{"formula": "unsaturated bond on a C atom bonded to three Si atoms, close to the interface of SiO2 on the polar faces of 4H-SiC, model 3", "case": "0.8 Å into the 4H-SiC from interface 2, the C face, (000-1), of 4H-SiC against SiO2, total charge 0, reaction: C• + H2 → C-H + H", "xc": "r2SCAN+rVV10 + transition-state theory with a kT/h prefactor", "remark": "one path at one site in one model; the same calculation in HSE06 missed its lab check", "common logarithm of the forward rate coefficient in s⁻¹, with zero-point correction, at 125 °C": 6.6, "common logarithm of the forward rate coefficient in s⁻¹, with zero-point correction, at 400 °C": 9.4, "log10 k_−1 (k_−1 in s⁻¹, reverse step, ZPE-corrected) at 125 °C": 7.6, "log10 k_−1 (k_−1 in s⁻¹, reverse step, ZPE-corrected) at 400 °C": 10.0}
{"formula": "a Ge dangling bond (backed by two Ge and one O) near the interface of SiO2 on Ge(001)", "case": "0.6 Å into the Ge from interface 1, total charge +1, reaction: Ge-H + H in a bond of the channel → bare Ge + H2", "xc": "r2SCAN + transition-state theory with a kT/h prefactor", "remark": "one path at one site in one model; an end point may not be fully relaxed; not checked against measurements", "common logarithm of the forward rate coefficient in s⁻¹, with zero-point correction, at 125 °C": 5.5, "common logarithm of the forward rate coefficient in s⁻¹, with zero-point correction, at 400 °C": 8.8}
{"formula": "near-interface Si dangling bond with three N back-bonds at Si3N4 on both polar faces of GaN", "case": "5.1 Å into the amorphous Si3N4 from interface 2, the N face, (000-1), of GaN against Si3N4, total charge 0, reaction: among the atoms of Si-H + NH3, a step that breaks Si-H, Si-H and N-H and forms Si-H, Si-H and H-N", "xc": "r2SCAN+rVV10 + transition-state theory with a kT/h prefactor", "remark": "one path at one site in one model; a more direct path may be much lower; not checked against measurements", "common logarithm of the forward rate coefficient in s⁻¹, with zero-point correction, at 125 °C": -9.6, "common logarithm of the forward rate coefficient in s⁻¹, with zero-point correction, at 400 °C": -0.2, "log10 k_−1 (k_−1 in s⁻¹, reverse step, ZPE-corrected) at 125 °C": -9.6, "log10 k_−1 (k_−1 in s⁻¹, reverse step, ZPE-corrected) at 400 °C": -0.2}
{"formula": "regular Zn–O bond near the interface between amorphous InGaZnO4 and amorphous SiO2 on top of it", "case": "0.6 Å into the amorphous SiO2 from interface 1, total charge 0, reaction: Zn-O + HF → Zn-F + H-O", "xc": "r2SCAN+rVV10 + transition-state theory with a kT/h prefactor", "remark": "one path at one site in one model; not checked against measurements", "common logarithm of the forward rate coefficient in s⁻¹, with zero-point correction, at 125 °C": -1.1, "common logarithm of the forward rate coefficient in s⁻¹, with zero-point correction, at 400 °C": 4.9}
{"formula": "Si₂O≡Si• defect at the SiO2/Si0.75Ge0.25(001) interface, Si0.75Ge0.25 pseudomorphic to Si", "case": "0.7 Å into the Si0.75Ge0.25 from interface 2, total charge 0, reaction: Si• + H2 → Si-H + H", "xc": "RPBE + transition-state theory with a kT/h prefactor", "remark": "one path at one site in one model; the released atom ends up bonded, not free; the same calculation in HSE06 missed its lab check", "common logarithm of the forward rate coefficient in s⁻¹, with zero-point correction, at 125 °C": 10.0, "common logarithm of the forward rate coefficient in s⁻¹, with zero-point correction, at 400 °C": 11.4, "log10 k_−1 (k_−1 in s⁻¹, reverse step, ZPE-corrected) at 125 °C": 9.5, "log10 k_−1 (k_−1 in s⁻¹, reverse step, ZPE-corrected) at 400 °C": 11.1}
{"formula": "dangling bond on a Si atom with two Si-Ge bonds and one Si-O bond near the interface of a HfO2/SiO2 gate stack on Si0.75Ge0.25(001) pseudomorphically strained to Si", "case": "0.4 Å into the Si0.75Ge0.25 from interface 4, the lower (001) face of Si0.75Ge0.25 against SiO2, total charge 0, reaction: Si-H + H2O → Si-OH + H2", "xc": "HSE06 + transition-state theory with a kT/h prefactor", "remark": "one path at one site in one model; the molecule starts bonded to another atom; more than one step, with one saddle converged; not checked against measurements", "common logarithm of the forward rate coefficient in s⁻¹, with zero-point correction, at 125 °C": -16.0, "common logarithm of the forward rate coefficient in s⁻¹, with zero-point correction, at 400 °C": -3.9}
{"formula": "ordinary Si-Si bond close to the interface of SiO2 with Si0.5Ge0.5(001) coherently strained to Si", "case": "1.6 Å into the Si0.5Ge0.5 from interface 1, total charge 0, reaction: Si-Si + HF → Si-F + H-Si", "xc": "r2SCAN+rVV10 + transition-state theory with a kT/h prefactor", "remark": "one path at one site in one model; not checked against measurements", "common logarithm of the forward rate coefficient in s⁻¹, with zero-point correction, at 125 °C": -9.1, "common logarithm of the forward rate coefficient in s⁻¹, with zero-point correction, at 400 °C": 0.1}
{"formula": "regular Al–O bond near the interface between amorphous In3GaZn2O8 and amorphous Al2O3 on top of it", "case": "0.0 Å into the amorphous Al2O3 from interface 1, total charge 0, reaction: among the atoms of Al-O + H2, a step that breaks In-O, In-O, Zn-O, O-Al, O-Al, Al-O and H-H and forms Ga-H, Ga-O, In-H, Zn-O, Zn-O, O-Al, O-H and Al-O", "xc": "r2SCAN + transition-state theory with a kT/h prefactor", "remark": "one path at one site in one model; a more direct path may be much lower; may include a change elsewhere in the stack; not checked against measurements", "common logarithm of the forward rate coefficient in s⁻¹, with zero-point correction, at 125 °C": -20.4, "common logarithm of the forward rate coefficient in s⁻¹, with zero-point correction, at 400 °C": -6.6, "log10 k_−1 (k_−1 in s⁻¹, reverse step, ZPE-corrected) at 125 °C": -14.8, "log10 k_−1 (k_−1 in s⁻¹, reverse step, ZPE-corrected) at 400 °C": -3.2}
{"formula": "regular Ga-O bond near the interface of Al2O3 on GaN(0001)", "case": "0.1 Å into the amorphous Al2O3 from interface 1, the Ga face, (0001), of GaN against Al2O3, total charge 0, reaction: Ga-O + H2 → Ga-H + H-O", "xc": "r2SCAN+rVV10 + transition-state theory with a kT/h prefactor", "remark": "one path at one site in one model; not checked against measurements", "common logarithm of the forward rate coefficient in s⁻¹, with zero-point correction, at 125 °C": 2.3, "common logarithm of the forward rate coefficient in s⁻¹, with zero-point correction, at 400 °C": 6.9}
{"formula": "a-Al2O3/a-InGa3Zn2O8 interface with a nearby oxygen vacancy", "case": "0.3 Å into the amorphous InGa3Zn2O8 from interface 1, total charge +1, reaction: H in the O vacancy → the vacancy + H on a nearby anion", "xc": "HSE06 + transition-state theory with a kT/h prefactor", "remark": "one path at one site in one model; not checked against measurements", "common logarithm of the forward rate coefficient in s⁻¹, with zero-point correction, at 125 °C": -7.2, "common logarithm of the forward rate coefficient in s⁻¹, with zero-point correction, at 400 °C": 1.2, "log10 k_−1 (k_−1 in s⁻¹, reverse step, ZPE-corrected) at 125 °C": -8.5, "log10 k_−1 (k_−1 in s⁻¹, reverse step, ZPE-corrected) at 400 °C": 0.5}
{"formula": "N dangling bond bonded to two Si, close to the interface of Si3N4 on (001) Si", "case": "0.1 Å into the amorphous Si3N4 from interface 1, total charge 0, reaction: N• + H2 → N-H + H", "xc": "HSE06 + transition-state theory with a kT/h prefactor", "remark": "one path at one site in one model; the released atom ends up bonded, not free; a carrier stays in the bands, so the reacting atoms have another charge; not checked against measurements", "common logarithm of the forward rate coefficient in s⁻¹, with zero-point correction, at 125 °C": 6.0, "common logarithm of the forward rate coefficient in s⁻¹, with zero-point correction, at 400 °C": 9.1, "log10 k_−1 (k_−1 in s⁻¹, reverse step, ZPE-corrected) at 125 °C": -2.0, "log10 k_−1 (k_−1 in s⁻¹, reverse step, ZPE-corrected) at 400 °C": 4.3}
{"formula": "an O vacancy near the interface of amorphous Al2O3 on β-Ga2O3(-201)", "case": "3.1 Å into the amorphous Al2O3 from interface 1, total charge +1, reaction: H in the O vacancy → the vacancy + H on a nearby anion", "xc": "r2SCAN + transition-state theory with a kT/h prefactor", "remark": "one path at one site in one model; the reactants have a lower arrangement; not checked against measurements", "common logarithm of the forward rate coefficient in s⁻¹, with zero-point correction, at 125 °C": -26.1, "common logarithm of the forward rate coefficient in s⁻¹, with zero-point correction, at 400 °C": -9.9}
{"formula": "a regular O atom near the interface of amorphous Al2O3 on ZnO(11-20)", "case": "3.5 Å into the amorphous Al2O3 from interface 2, total charge +1, reaction: O-H → H on another O, sought towards the channel's middle", "xc": "HISS + transition-state theory with a kT/h prefactor", "remark": "one path at one site in one model; the bonds that change differ from those named; not checked against measurements", "common logarithm of the forward rate coefficient in s⁻¹, with zero-point correction, at 125 °C": 9.7, "common logarithm of the forward rate coefficient in s⁻¹, with zero-point correction, at 400 °C": 11.2, "log10 k_−1 (k_−1 in s⁻¹, reverse step, ZPE-corrected) at 125 °C": -1.0, "log10 k_−1 (k_−1 in s⁻¹, reverse step, ZPE-corrected) at 400 °C": 4.9}
{"formula": "Ga DB (As_2O back-bonded) near Al2O3/GaAs(001) with Ga termination", "case": "0.5 Å into the GaAs from interface 2, the lower cation-terminated (001) face of GaAs against Al2O3, total charge +1, reaction: Ga-H + H on an anion → bare Ga + H2", "xc": "HSE06 + transition-state theory with a kT/h prefactor", "remark": "one path at one site in one model; not checked against measurements", "common logarithm of the forward rate coefficient in s⁻¹, with zero-point correction, at 125 °C": 3.4, "common logarithm of the forward rate coefficient in s⁻¹, with zero-point correction, at 400 °C": 7.5, "log10 k_−1 (k_−1 in s⁻¹, reverse step, ZPE-corrected) at 125 °C": 9.4, "log10 k_−1 (k_−1 in s⁻¹, reverse step, ZPE-corrected) at 400 °C": 11.1}
{"formula": "regular Si–O bond near the interface between amorphous SiO2 and amorphous ZrO2 on top of it", "case": "1.4 Å into the amorphous SiO2 from interface 1, total charge 0, reaction: Si-O + H2 → Si-H + H-O", "xc": "HISS + transition-state theory with a kT/h prefactor", "remark": "one path at one site in one model; not checked against measurements", "common logarithm of the forward rate coefficient in s⁻¹, with zero-point correction, at 125 °C": -41.1, "common logarithm of the forward rate coefficient in s⁻¹, with zero-point correction, at 400 °C": -18.8}
{"formula": "regular Al-O bond near the interface of Al2O3 on Al0.25Ga0.75N(0001)", "case": "1.6 Å into the amorphous Al2O3 from interface 1, the Ga face, (0001), of Al0.25Ga0.75N against Al2O3, total charge 0, reaction: among the atoms of Al-O + H2O, a step that breaks Ga-O, O-Al, O-Al, Al-O and O-H and forms Ga-O, Al-O, O-H, O-Al, Al-O, Al-O and Al-O", "xc": "RPBE + transition-state theory with a kT/h prefactor", "remark": "one path at one site in one model; a more direct path may be much lower; more than one step, with one saddle converged; not checked against measurements", "common logarithm of the forward rate coefficient in s⁻¹, with zero-point correction, at 125 °C": 5.2, "common logarithm of the forward rate coefficient in s⁻¹, with zero-point correction, at 400 °C": 8.6, "log10 k_−1 (k_−1 in s⁻¹, reverse step, ZPE-corrected) at 125 °C": -3.7, "log10 k_−1 (k_−1 in s⁻¹, reverse step, ZPE-corrected) at 400 °C": 3.3}
{"formula": "a-HfO2/a-InGaZnO4 interface with a nearby oxygen vacancy", "case": "0.1 Å into the amorphous InGaZnO4 from interface 2, total charge +2, reaction: H in the O vacancy + H on a nearby anion → the vacancy + H2", "xc": "HSE06 + transition-state theory with a kT/h prefactor", "remark": "one path at one site in one model; the reactants have a lower arrangement; not checked against measurements", "common logarithm of the forward rate coefficient in s⁻¹, with zero-point correction, at 125 °C": 4.7, "common logarithm of the forward rate coefficient in s⁻¹, with zero-point correction, at 400 °C": 8.3}
{"formula": "a-HfO2/a-In3GaZn2O8 interface with a nearby oxygen vacancy", "case": "2.8 Å into the amorphous In3GaZn2O8 from interface 2, total charge +1, reaction: H in the O vacancy → the vacancy + H on a nearby anion", "xc": "HSE06 + transition-state theory with a kT/h prefactor", "remark": "one path at one site in one model; the reactants have a lower arrangement; not checked against measurements", "common logarithm of the forward rate coefficient in s⁻¹, with zero-point correction, at 125 °C": -0.9, "common logarithm of the forward rate coefficient in s⁻¹, with zero-point correction, at 400 °C": 4.9}
{"formula": "a-Al2O3/a-InGaZn4O7 interface with a nearby oxygen vacancy", "case": "1.4 Å into the amorphous InGaZn4O7 from interface 2, total charge +2, reaction: H in the O vacancy + H on a nearby anion → the vacancy + H2", "xc": "HSE06 + transition-state theory with a kT/h prefactor", "remark": "one path at one site in one model; not checked against measurements", "common logarithm of the forward rate coefficient in s⁻¹, with zero-point correction, at 125 °C": 2.4, "common logarithm of the forward rate coefficient in s⁻¹, with zero-point correction, at 400 °C": 6.9, "log10 k_−1 (k_−1 in s⁻¹, reverse step, ZPE-corrected) at 125 °C": 8.7, "log10 k_−1 (k_−1 in s⁻¹, reverse step, ZPE-corrected) at 400 °C": 10.7}
{"formula": "regular In–O bond near the interface between amorphous InGaZnO4 and amorphous Al2O3 on top of it", "case": "2.0 Å into the amorphous InGaZnO4 from interface 1, total charge 0, reaction: among the atoms of In-O + HF, a step that breaks In-O, In-O, In-O, In-O, Zn-O, O-Al and O-H and forms In-O, In-O, In-F, In-O, O-Al, O-Al and O-H", "xc": "RPBE + transition-state theory with a kT/h prefactor", "remark": "one path at one site in one model; a more direct path may be much lower; not checked against measurements", "common logarithm of the forward rate coefficient in s⁻¹, with zero-point correction, at 125 °C": 4.8, "common logarithm of the forward rate coefficient in s⁻¹, with zero-point correction, at 400 °C": 8.3, "log10 k_−1 (k_−1 in s⁻¹, reverse step, ZPE-corrected) at 125 °C": 1.1, "log10 k_−1 (k_−1 in s⁻¹, reverse step, ZPE-corrected) at 400 °C": 6.1}
{"formula": "AsGaIn≡As• near Al2O3 on As-terminated In0.5Ga0.5As(001)", "case": "1.3 Å into the In0.5Ga0.5As from interface 1, the upper As-terminated (001) face of In0.5Ga0.5As against Al2O3, total charge 0, reaction: As-H + H2O → As-OH + H2", "xc": "RPBE + transition-state theory with a kT/h prefactor", "remark": "one path at one site in one model; an end point may not be fully relaxed; more than one step, with one saddle converged; not checked against measurements", "common logarithm of the forward rate coefficient in s⁻¹, with zero-point correction, at 125 °C": -2.6, "common logarithm of the forward rate coefficient in s⁻¹, with zero-point correction, at 400 °C": 4.0}
{"formula": "Si3≡Si• dangling bond near the Al2O3/Si(001) interface", "case": "0.9 Å into the Si from interface 1, the upper (001) face of Si against Al2O3, total charge 0, reaction: Si• + H2 → Si-H + H", "xc": "LC-ωPBE + transition-state theory with a kT/h prefactor", "remark": "one path at one site in one model; the bonds that change differ from those named; the released atom ends up bonded, not free; the same calculation in HSE06 missed its lab check", "common logarithm of the forward rate coefficient in s⁻¹, with zero-point correction, at 125 °C": 1.0, "common logarithm of the forward rate coefficient in s⁻¹, with zero-point correction, at 400 °C": 6.1, "log10 k_−1 (k_−1 in s⁻¹, reverse step, ZPE-corrected) at 125 °C": -7.3, "log10 k_−1 (k_−1 in s⁻¹, reverse step, ZPE-corrected) at 400 °C": 1.2}
{"formula": "(110) silicon with a SiO2 overlayer", "case": "Si dangling bond (backed by three Si, a centre of the Pb family) near the interface, 0.9 Å into the Si from interface 1, total charge 0, reaction: Si• + HF → Si-F + H", "xc": "HISS + transition-state theory with a kT/h prefactor", "remark": "one path at one site in one model; the released atom ends up bonded, not free; not checked against measurements", "common logarithm of the forward rate coefficient in s⁻¹, with zero-point correction, at 125 °C": 0.7, "common logarithm of the forward rate coefficient in s⁻¹, with zero-point correction, at 400 °C": 5.9, "log10 k_−1 (k_−1 in s⁻¹, reverse step, ZPE-corrected) at 125 °C": -2.3, "log10 k_−1 (k_−1 in s⁻¹, reverse step, ZPE-corrected) at 400 °C": 4.2}
{"formula": "N vacancy near the interface of Si3N4 on the polar faces of Al0.25Ga0.75N", "case": "3.9 Å into the Al0.25Ga0.75N from interface 1, the metal face, (0001), of Al0.25Ga0.75N against Si3N4, total charge +2, reaction: H in the N vacancy → the vacancy + H on a nearby anion", "xc": "HISS + transition-state theory with a kT/h prefactor", "remark": "one path at one site in one model; not checked against measurements", "common logarithm of the forward rate coefficient in s⁻¹, with zero-point correction, at 125 °C": -19.2, "common logarithm of the forward rate coefficient in s⁻¹, with zero-point correction, at 400 °C": -5.8}